First-principles data

crystal, symmetry, system, theory, remark, result
Bi5SbTe9, P3m1, "substitutional zirconium on the bismuth site (Zr_Bi) (site 4 of 5), 1 in 15", r2SCAN+D3(BJ)-ATM, "doubtful: the moment doesn't fit the electron count, so bands are partly filled on this k-mesh", net μ_spin per cell 0.869 μ_B; maximum site-projected spin moment 0.486 μ_B
MgRuNiAl, F-43m, "(110) surface, 4.2 Å film", optB86b-vdW, -, calculated band gap E_g 0.00 eV
NbRuCu4, F-43m, -, r2SCAN, -, heat of formation -0.03 eV atom⁻¹
HfVS2Se2, C2/m, -, r2SCAN+D3(BJ), -, total magnetic moment per atom 0.17 Bohr magnetons per atom
TaNbC(11-20) slab, P3m1, 6.2 Å film, MS-B86bl, -, density of states within about 0.2 eV of the Fermi energy 0.879 states/eV per atom
Hf2VS6, R-3, "sheet, 1 layer", rVV10, -, energy of cleavage 0.41 J m-2
Al5PAsSb3, Imm2, "(010) surface, 8.4 Å film", PBEsol, -, valence band maximum below the vacuum level 4.85 eV
AgMnBr3, C2/m, -, r2SCAN, -, average volume per atom 27.3 A^3/atom
Fe4Co3(0001) slab, R-3m, 5.7 Å film, HSE06, doubtful: it includes the strain energy of another functional's geometry, γ_surf 2.41 J m-2
Li2CuAs, P-3m1, -, r2SCAN+SOC, -, density of states within about 0.4 eV of the Fermi energy 0.062 states/eV per atom
TiAu4Zn3, P4/mmm, "Ni substituting for Au, 1 in 16", PBEsol, -, ΔE_sub 0.11 eV
CsCo2P2(100) slab, I4/mmm, 7.3 Å film, r2SCAN, -, density of states within about 0.2 eV of the Fermi energy 0.364 states/eV per atom; spin polarization near E_F -14.15 %; maximum site-projected spin moment 1.044 μ_B